crystal & symmetry & system & functional & remark & lowest ω$_{opt}$(Γ) (< 0 if imaginary) [cm-1] \\
\hline
RhPd2Pt2 & C2/m & - & MACE-MPA-0 (machine-learned potential) & - & 96.48 \\
Rb2MgF2I2 & I4/mmm & - & r²SCAN & - & -221.5 \\
tetragonal ScTiNi$_2$ intermetallic & P4/mmm & - & PET-OMat-S (machine-learned potential) & - & 125.6 \\
hexagonal Y$_3$Pt$_2$Ag$_3$ intermetallic & P$\bar{6}$2m & - & SevenNet-0 (machine-learned potential) & - & 51.23 \\
hexagonal Co$_4$PdCu intermetallic & P$\bar{6}$ & - & EAM (force field) & - & 120.0 \\
C14H16Ag2N6O8 & P-1 & - & HSE06+D3(BJ) & - & 34.98 \\
C6H18B3Cl6N3Ge3 & R3c & - & SevenNet-0+D3(BJ) (machine-learned potential) & - & 37.03 \\
orthorhombic barium lutetium oxide (Ba$_2$Lu$_2$O$_5$) & Ima2 & - & MACE-MPA-0 (machine-learned potential) & - & 66.10 \\
orthorhombic BeZnSeTe & Pmm2 & -3% biaxial strain in the (010) plane, other dimensions held & GGA-PBEsol & - & 77.48 \\
monoclinic Mn$_5$Pt intermetallic & C2/m & - & GGA-PBEsol & doubtful & 142.0 \\
tetragonal ordered Ta$_{0.2}$Nb$_{0.8}$W & P4/mmm & - & GGA-PBEsol & - & 44.51 \\
monoclinic TiSnSe$_2$Te$_2$ & P2/m & - & rVV10 & - & 40.11 \\
rhombohedral SrLaPSe & R3m & - & MACE-MPA-0+D3(BJ) (machine-learned potential) & - & 92.24 \\
triclinic C$_{52}$H$_{62}$Si$_2$ & P$\bar{1}$ & at 1.5 GPa & r2SCAN+D3(BJ) & - & 17.38 \\
IrNiP & P4/nmm & - & GGA-PBEsol & - & 62.67 \\
Au8Sn3 & C2/m & - & GGA-PBEsol & - & 28.37 \\
Zr3TaGa2C2 & P-3m1 & - & PET-OMat-S (machine-learned potential) & - & 35.66 \\
monoclinic C$_8$H$_8$Br$_4$ & P2$_1$/c & at 2 GPa & PET-OMat-S+D3(BJ) (machine-learned potential) & - & 32.65 \\
monoclinic Y$_3$Cu$_4$Al$_2$ intermetallic & C2/m & - & PET-OMat-S (machine-learned potential) & - & 69.39 \\
cubic lithium lutetium rhodium antimonide (LiLuRhSb) & F$\bar{4}$3m & - & HSE & - & 143.2 \\
rhombohedral ordered Mg$_{0.4}$Cd$_{0.6}$S$_{0.6}$Te$_{0.4}$ & R3m & - & PET-OMAD-S (machine-learned potential) & - & 23.68 \\
rhombohedral lanthanum hafnium phosphide (LaHfP$_2$) & R$\bar{3}$m & - & PET-MAD-S 1.6 (machine-learned potential) & - & 96.93 \\
La4CuAg2In & R-3m & - & PET-MAD-S 1.6 (machine-learned potential) & - & 45.26 \\
rhombohedral rubidium indium bismuth hydride (RbInBiH) & R3m & - & GGA-PBEsol & - & 55.95 \\